atomic F on the Si-terminated PtSi(011) surface, axes b < a < c, the most weakly bound atom of an adsorbed layer of 10.1 F atoms/nm² (8 per cell), with the others left on the surface, most stable site by rev-vdW-DF2 (remark: the layer reconstructs the surface, and other reconstructions may be lower; metastable, as a structure with a displaced host atom lies lower) -> magnitude of the largest host-atom displacement from all F in the simulation cell 2.04 Å, lattice distortion energy of the host per cell, induced by all F atoms together 2.86 eV
the transition state for diffusion of O into the Ru/Si-terminated CsCl-type RuSi(110) surface, the most weakly bound atom of an adsorbed layer of 9.6 O atoms/nm² (7 per cell), with the others left on the surface, between its most stable site up to 2.15 Å deep and that 2.15 to 4.3 Å deep by rev-vdW-DF2 (remark: the layer reconstructs the surface, and other reconstructions may be lower; a whole plane shifted sideways, so it may depend on the slab's size; the saddle leads to a state with another adatom moved) -> magnitude of the largest host-atom displacement from all O in the simulation cell 1.51 Å, lattice distortion energy of the host per cell, induced by all O atoms together 7.05 eV
subsurface N (interstitial) at stepped Rh(211), 4 N* per cell, areal density 5.6 nm⁻², weakest-binding one moved to its minimum-energy site in the first 2.15 Å under the surface, other N* staying adsorbed by rev-vdW-DF2 -> magnitude of the largest host-atom displacement from all N in the simulation cell 0.51 Å, lattice distortion energy of the host per cell, induced by all N atoms together 2.12 eV
atomic Si on the Al-terminated Al3Ti(110) surface, 1.4 Si atoms/nm², most stable site by rev-vdW-DF2 (remark: metastable, as a structure with a displaced host atom lies lower) -> maximum relaxation distance of any host atom 0.41 Å, deformation energy E_def of the host lattice 0.40 eV